Computed values

Calculations on a neutral Pt-on-Au antisite in PtAu in P4/nmm (36-atom cell, Pt-rich) with SG4 (remark: doubtful: it includes the strain energy of another functional's geometry) yield a defect formation energy of 0.29 eV.
Calculations on a neutral Rh vacancy (next to 3 Rh and 5 Zn) in Sr2Rh5Zn5 in Pmmm (24-atom cell, from the pure elements) with MACE-MPA-0 (machine-learned potential) yield a defect formation energy of 1.22 eV.
Calculations on AsP2S6 in P-31m, no. 162 with PBEsol+D3(BJ) yield a density of states within about 0.4 eV of the Fermi level of 0.321 states/eV per atom and an energy of mixing from AsS2 and PS2 in the P-3m1 structure of -6.727 meV/atom.
Calculations on V2BaF6 in P-31m, no. 162 with PBEsol+DMFT (remark: not the ground state) yield a largest lasting moment of a d shell in the paramagnet of 2.972 μB and a largest instantaneous moment of a d shell of 3.006 μB.
Calculations on InNi3(100) in I4/mmm, no. 139 (7.5 Å thin film) with vdW-DF-C09 (remark: doubtful: it includes the strain energy of another functional's geometry) yield a surface energy of 2.21 J/m2.
With HSE06, we obtain for ScSbSe(110) in P4/nmm, no. 129 (8.0 Å thin film) a calculated band gap of 0.00 eV.
With HSE06, we obtain for a neutral Zn vacancy defect in Zn2CdMgO4 in P-42m, no. 111 (32-site supercell) a calculated widest gap near the Fermi level of 1.660 eV, a net spin moment of the cell of 2 μB and a largest spin moment on one atom of 0.410 μB.
With rMS-RPBEl, we obtain for Zn2AgY3(110) in P4/mmm, no. 123 (10.0 Å thin film) a work function of 3.27 eV.
Calculations on Hf2MoPtSi2 in Pmc21 with r2SCAN yield a density of states within about 0.4 eV of the Fermi level of 0.623 states/eV per atom.
Calculations on LaO2 in P-1, no. 2 with HSE06 yield a density of states within about 0.2 eV of the Fermi level of 0.350 states/eV per atom.
Calculations on substitutional Fe on the Mn site in G-phase Al12Mn (on 1 of 4 sublattice sites) with r2SCAN yield a lattice constant a of 7.411 Å, a mean distance from the doped site to its 12 nearest neighbours of 2.645 Å and a change in volume per atom of -0.142 %.
With BEEF-vdW, we obtain for Ti3Ni3Ge2Si in P-62m a density of states within about 0.2 eV of the Fermi level of 0.696 states/eV per atom.
Calculations on Al4CuNi5(101) in P4/mmm, no. 123 (11.3 Å thin film) with r2SCAN yield a density of states within about 0.2 eV of the Fermi level of 0.519 states/eV per atom.
Calculations on a (001) thin film of W8Ta2Ti (thickness t ≈ 14 Å (ordered-cell indices), Mo substitution at the outermost W sites) with WC yield a work function of 3.35 eV.
With BLYP, we obtain for the (100) surface of KNaMoO2F4 in P4/nmm (9.0 Å film) an electron affinity of 4.81 eV.
Calculations on a (001) film of Au3Cu2 (about 13 Å thick ({111} on the underlying tetragonal axes)) with LDA (VWN) (remark: doubtful) yield a density of states within about 0.2 eV of the Fermi level of 0.314 states/eV per atom.